Calculated properties

formula & space group & system & method & remark & result \\
\hline
tetragonal strontium titanium trioxide & - & uniaxial strain ε = -1% along [100] & rigid-ion Morse (force field) & doubtful & strain-induced change in total energy 0.972 meV per atom; applied uniaxial stress (σ > 0 for tension) -2.606 GPa \\
AlNbO4 & I-4m2 & +1% biaxial strain in the (001) plane & DFT-r2SCAN & - & strain-induced change in total energy 2.326 meV per atom; average in-plane stress (tensile positive) 3.443 GPa \\
delafossite ScCuO2 & R-3m & -1.2% uniaxial strain along [0001] & vdW-DF-cx & - & strain-induced change in total energy 1.812 meV per atom; applied uniaxial stress (σ > 0 for tension) -3.736 GPa \\
Cd$_{4}$Hg$_{2}$S$_{4}$TeSe & No. 1 & ε$_{biax}$ = +3% in the (001) plane & DFT (LDA) & - & strain-induced change in total energy 12.69 meV per atom; average in-plane stress (tensile positive) 2.545 GPa \\